Crystal  Space group  Functional  Remark  Result
Ba₂Ru₂P₂N  C2/m  r2SCAN meta-GGA  -  bare Drude plasma energy 2.76 eV; minimum unscreened plasma energy over polarizations 1.68 eV; energy of the lowest-lying plasmon 12.76 eV; solar absorptance at zero transmittance 53 %; visible light transmission (VLT) through a 10 nm film 40 %; width of the energy range where the principal components of Re ε differ in sign 0.00 eV
YAgHfS₄  Imma  r2SCAN meta-GGA  -  electron effective mass m* 0.43 m0
CaSn₂F₆  P1̄  r²SCAN+rVV10 shifted to the HSE06 gap  -  energy at which direct absorption first reaches 1 per micrometre 4.49 eV; calculated absorption onset energy minus bandgap 0.20 eV; energy at which direct absorption first reaches 10 per micrometre 4.92 eV; direct absorption coefficient at 589 nm 0.00 per μm; limiting efficiency of a 0.5-micrometre-thick solar cell based on the direct absorption spectrum 0.0 %
Ag₂Rh₃O₈  C2/m  r2SCAN meta-GGA  elastically unstable  theoretical density 6.67 g/cc
Sr₂Ti₂O₅  Pbam  r²SCAN+U  -  maximum sphere-projected spin moment 0.46 Bohr magnetons; energy difference E_non-AM − EAM between the most stable non-altermagnetic and altermagnetic orders -54 meV per magnetic atom
C14 Laves phase YRe₂  -  r2SCAN meta-GGA  -  Im ε_inter at ħω = 3 eV 17; Im ε_inter at ħω = 5 eV 11
CaCu₂O₃  Pmmn  r2SCAN meta-GGA  -  electron effective mass m* 3.10 m0
La₉InAl₂  P4/mmm  r2SCAN meta-GGA  -  net magnetization 0.10 μB/atom
LiTeO₂Cl  P2₁/m  r²SCAN+rVV10  -  effective mass of holes at an angle of 6° to [101̄] 0.74 m0; hole effective mass along the b axis 4.4 m0; effective mass of holes at an angle of 7° to [101] 12 m0
AgCu₂O₄  P1̄  r2SCAN meta-GGA  metallic, and in good metals electrons carry most of the heat  ratio of bulk to shear moduli (K/G) 2.87; longitudinal speed of sound 4.23 km s⁻¹; shear wave velocity 2.06 km s⁻¹; mean sound speed 2.32 km s⁻¹; T_Debye 298 K; κL,min 0.87 W m⁻¹ K⁻¹
Ca2Ir2P  C2/c  r2SCAN meta-GGA  -  number of electrons in occupied 5d states per Ir atom 8.3; DOS-weighted average of E − EF over occupied Ir 5d states -2.74 eV; number of electrons in occupied 3p states per P atom 3.7; DOS-weighted average of E − EF over occupied P 3p states -4.95 eV
RbNiBr3  P63/mmc  r²SCAN+U+rVV10 shifted to the HSE06 gap  -  ordinary refractive index at 589 nm 1.92; refractive index at 589 nm for light polarized along c 1.95